DFT results

formula; case; theory; remark; ⁶⁷Zn quadrupolar coupling constant C_Q [MHz]; ∫(ρ↑ − ρ↓) dV over the atom's Voronoi cell [electrons]
wurtzite ZnO; Ag incorporated on the Zn sublattice neighboring Na incorporated on the Zn sublattice, charge -1, spin 1/2, about Cs symmetry, nucleus: Zn with 4 O at 1.92 to 1.97 Å, 3.27 Å from the atom with the most spin, mean of 2 alike; DD-PBE0 on HSE06 geometries; sensitive to the k-mesh; -6.81; 0.003